Calculated properties

formula, space group, case, method, result
(11-20)-oriented SiGe surface, "P3m1, No. 156", 7.9 Å thick hydrogen-passivated film, RPBE, electron affinity χ 3.2 eV
TiZrBr3Cl3, "P31m, No. 157", "neutral Cl monovacancy, periodic cell with 24 atoms", DFT (LDA), electronic DOS in a window of about ±0.4 eV centered on the Fermi energy 0.500 states/eV per atom; electron spin polarization in an energy window around EF 54.16 %; total spin moment ms of the cell 1.92 μ_B; maximum site-projected spin moment 0.655 μ_B